DFT results

At the G0W0@PBE level, rhombohedral caesium germanium chloride (r2SCAN+rVV10 optimized structure) shows a calculated least direct gap of 3.17 eV.
At the r²SCAN+D4 level, RTA (RTA) shows a calculated least direct gap of 3.61 eV.
At the QSGW with the vertex level, ilmenite NaBiO3 [R-3] (on the r2SCAN structure) shows a calculated least direct gap of 3.71 eV.
According to r²SCAN0, Pb2Nb2O3(SeO3)4 [C2/c] (on the r2SCAN structure) has a calculated least direct gap of 4.85 eV.
At the PBE0 level, wurtzite-stannite CZSiS (at the r²SCAN equilibrium geometry) shows a calculated least direct gap of 3.37 eV. When it is measured, the smallest direct gap is 3.39 eV (wurtz-stannite, single crystal, E perpendicular to c, extrapolated to 0 K, piezoreflectance).
According to DFT (r2SCAN), wolframite-type manganese(II) molybdate [P2/c, no. 13] has a calculated least direct gap of 1.27 eV.
According to DFT (r2SCAN), tetrapotassium hexaniobate [Pna2$_{1}$, no. 33] has a calculated least direct gap of 3.31 eV. As measured, it has a band gap of 3.3 eV.
At the r²SCANh level, 2-manganese tetraphosphide shows a calculated least direct gap of 1.46 eV. Measurements on MnP4 (monoclinic 8-layer (8L), C2/c) find a band gap of 0.28 eV (single crystal, thermal gap, twice the resistivity activation energy, resistivity vs temperature).